compound & symmetry & theory & heat of formation [eV/atom] \\
\hline
Hg$_3$Cd$_8$FeTe$_{12}$ & #1 & r²SCAN+rVV10 & -0.37 \\
La2NbO5 & C2/m & HSE06 & -3.28 \\
FeCo$_5$ & #164 & r2SCAN & -0.07 \\
PrIrSb & Pnma & r2SCAN & -0.95 \\
PtAg$_8$ & #139 & r2SCAN & -0.01 \\
AgCd$_8$Sb$_{15}$ & #5 & r²SCAN+rVV10 & 0.03 \\
GdAg$_2$ & #139 & r2SCAN & -0.25 \\
Rb$_2$CdSiSe$_4$ & #121 & r²SCAN+rVV10 & -1.03 \\
RbNa2Bi & Pmmn & r²SCAN+rVV10 & -0.49 \\
Ba24YSc23O60 & Pm & r2SCAN & -3.42 \\
Ca$_{16}$Al$_{24}$Cr$_3$O$_{60}$(SO$_4$) & #82 & r2SCAN & -3.12 \\
Ca8La8Fe8Sn7RuO48 & P1 & HSEsol & -2.55 \\
SrSmGa$_3$O$_7$ & #35 & HSE06 & -2.53 \\
Mg$_2$CdZnS$_4$ & #31 & r2SCAN & -1.27 \\
CsTmSiS₄ & P2₁2₁2₁ & r2SCAN & -1.66 \\
Na3Cu2FeO6 & C2/m & r²SCAN+U & -1.33 \\
Cu$_2$Ga$_2$Te$_3$S & #5 & HSE06 & -0.47 \\
Ba$_2$TaO$_4$ & #139 & r2SCAN & -3.05 \\
Be$_{16}$Si$_{16}$As$_{16}$P$_{15}$N & #1 & r²SCANh & -0.38 \\
Pb$_{16}$ThTi$_7$O$_{32}$ & #8 & r²SCANh & -2.08 \\
MnFeGaO$_4$ & #74 & r²SCAN+U & -1.99 \\
Ca$_6$Pd$_5$ & #139 & r2SCAN & -0.62 \\
Cu2SnSe2S & Cmc21 & r2SCAN & -0.35 \\
MgCdSe2 & P-4m2 & r²SCANh & -1.16 \\